| Crystal | Symmetry | Functional | Volume [Å³/atom] |
|---|---|---|---|
| LiBa2AgP2 | P-6m2 | SevenNet-0 (machine-learned potential) | 26.2 |